Computed values

PBE+SOC predicts that löllingite-type ruthenium diarsenide (uniaxially strained by -1.5% along [010]) has a mh* (harmonic average over directions) of 0.183 m_0, an E(ε) − E(0) of 4.104 meV atom⁻¹ and a uniaxial normal stress (compression negative) of -5.150 GPa.
r2SCAN predicts that LaYSc2O6 (P4/mmm, #123) has a mh* (harmonic average over directions) of 0.727 m_0.
PBEsol predicts that rubidium pertechnetate (I41/a, #88) (pressure: 3 GPa) (remark: doubtful) has a mh* (harmonic average over directions) of 4.167 m_0.
PBE gives ordered ZnS0.8Se0.2 (R3m, #160) (-2.25% uniaxial deformation along [11-20], cell otherwise fixed) a mh* (harmonic average over directions) of 0.399 m_0, an E(ε) − E(0) of 4.122 meV atom⁻¹ and a uniaxial normal stress (compression negative) of -2.633 GPa.
GLLB-SC predicts that ordered Ge0.25Si0.75O2 (Cmmm, #65) (-1.5% (001) biaxial strain) has a mh* (harmonic average over directions) of 1.581 m_0.
TPSS gives Li2TaNbO6 (R-3, #148) (+0.8% (0001) biaxial strain) a mh* (harmonic average over directions) of 1.717 m_0.
PBE+D3(BJ) predicts that CaBi2SnO6 (R-3) (+1.5% biaxial strain in the (0001) plane) (remark: doubtful) has a mh* (harmonic average over directions) of 2.381 m_0.
LDA gives ordered Ga0.25Al0.75N (Cm, #8) (ε_biax = -2.25% in the (001) plane, all other strains zero) a mh* (harmonic average over directions) of 0.704 m_0, an E(ε) − E(0) of 16.64 meV atom⁻¹ and an average in-plane stress (tensile positive) of -11.90 GPa.
optB88-vdW predicts that CuTaS3 (Pnma, #62) (+1% (001) biaxial strain) has a mh* (harmonic average over directions) of 1.010 m_0.
PBE gives Sc2InGaO6 (P-6m2, #187) a mh* (harmonic average over directions) of 1.196 m_0.
optB88-vdW gives caesium auride (Pm-3m, #221) (uniaxially strained by -0.75% along [111]) a mh* (harmonic average over directions) of 0.165 m_0, an E(ε) − E(0) of 0.233 meV atom⁻¹ and a uniaxial normal stress (compression negative) of -0.281 GPa.
LDA+U gives HfSnO4 (Pnc2, #30) (remark: doubtful) a mh* (harmonic average over directions) of 2.263 m_0.
As measured, CuInS2 (roquesite, I-42d) has a hole mass of 1.3 m_e (Hall effect). PBE gives copper indium disulfide (P63/mmc, #194) (remark: doubtful) a mh* (harmonic average over directions) of 0.802 m_0.
PBEsol gives lanthanum indium oxide (P3m1, #156) (remark: doubtful) a mh* (harmonic average over directions) of 3.106 m_0.
LDA gives Cs2PdBr3Cl (Amm2, #38) a mh* (harmonic average over directions) of 3.160 m_0.
PBEsol gives orthorhombic caustic soda (+4.5% (001) biaxial strain) (remark: doubtful) a mh* (harmonic average over directions) of 1.324 m_0.